Calculations on InAlN2 (Pmc21) with PET-OMat-S (machine-learned potential) yield a mean phonon thermal conductivity κ_ph at a temperature of 300 K of 61.87 W m-1 K-1 and an orientation-averaged phonon thermal conductivity at 300 K for isotopically pure material of 62.23 W m-1 K-1. With PET-MAD-S 1.6 (machine-learned potential), we obtain for Al2BAs3 (I-4m2) (ε_biax = -0.5% in the (110) plane) a mean phonon thermal conductivity κ_ph at a temperature of 300 K of 60.14 W m-1 K-1, a κ_ph(300 K) perpendicular to the c axis of 67.92 W m-1 K-1 and an orientation-averaged phonon thermal conductivity at 300 K for isotopically pure material of 60.69 W m-1 K-1.